{"formula": "amorphous Ga-Zn oxide (Ga:Zn = 2:1)", "case": "O atom (bonded to 2 Ga and 1 Zn; to 2 Ga without the defect; 3.05 Å from the defect) at interstitial H (charge +1; as a hydroxyl; nearest metals Ga at 2.4 Å, Ga at 2.6 Å, Zn at 2.6 Å, Ga at 2.6 Å and Zn at 3.2 Å)", "xc": "DFT (r2SCAN)", "remark": "not checked against measurements; a learned potential made the glass; without the cell's charged background, about 0.2 eV higher per unit of positive charge; with the core hole its sign may differ", "initial-state contribution to the O 1s binding energy shift from the average over O atoms in the defect-free film [eV]": 0.18, "ΔEB(O 1s, initial state) with respect to the same site in the defect-free cell [eV]": 0.49}
{"formula": "amorphous In2O3", "case": "O atom (bonded to 3 In; 3.80 Å from the defect) at an O vacancy with one H 2.5 Å away (charge -1; as H on metal; the missing O was bonded to 3 In; the metals nearest to the vacant site are In at 1.7 Å, In at 2.0 Å, In at 2.5 Å, In at 3.3 Å and In at 4.0 Å)", "xc": "DFT (r2SCAN)", "remark": "not checked against measurements; a learned potential made the glass; it may ionize in a larger cell; metals trap two of the electrons, and in HSE06 such forms are almost never as stable as charge +1; without the cell's charged background, about 0.2 eV higher per unit of positive charge; with the core hole its sign may differ", "initial-state contribution to the O 1s binding energy shift from the average over O atoms in the defect-free film [eV]": -0.03, "ΔEB(O 1s, initial state) with respect to the same site in the defect-free cell [eV]": 0.06}
{"formula": "amorphous InZnO_x (In/Zn = 1/2)", "case": "O atom (bonded to 2 In and 2 Zn; 3.70 Å from the defect) at an O vacancy with one H 4.2 Å away (charge -1; as H on metal; the missing O was bonded to 2 In and 2 Zn; the metals nearest to the vacant site are In at 1.6 Å, Zn at 2.0 Å, Zn at 2.5 Å, In at 3.1 Å and Zn at 3.3 Å)", "xc": "DFT (r2SCAN)", "remark": "not checked against measurements; a learned potential made the glass; it may ionize in a larger cell; metals trap two of the electrons, and in HSE06 such forms are almost never as stable as charge +1; without the cell's charged background, about 0.2 eV higher per unit of positive charge; with the core hole its sign may differ", "initial-state contribution to the O 1s binding energy shift from the average over O atoms in the defect-free film [eV]": -0.15, "ΔEB(O 1s, initial state) with respect to the same site in the defect-free cell [eV]": 0.10}
{"formula": "a-In–Ga–Zn–O with cation ratio In:Ga:Zn = 4:1:1", "case": "O atom (bonded to 3 In and 1 Zn; 3.99 Å from the defect) at interstitial H (charge -1; as a hydroxyl; nearest metals In at 2.5 Å, In at 2.5 Å, Zn at 2.5 Å, In at 2.8 Å and In at 3.0 Å)", "xc": "DFT (r2SCAN)", "remark": "not checked against measurements; a learned potential made the glass; metals trap two of the electrons, and in HSE06 such forms are almost never as stable as charge +1; includes a lasting rearrangement of the glass; without the cell's charged background, about 0.2 eV higher per unit of positive charge; with the core hole its sign may differ", "initial-state contribution to the O 1s binding energy shift from the average over O atoms in the defect-free film [eV]": 0.40, "ΔEB(O 1s, initial state) with respect to the same site in the defect-free cell [eV]": 0.19}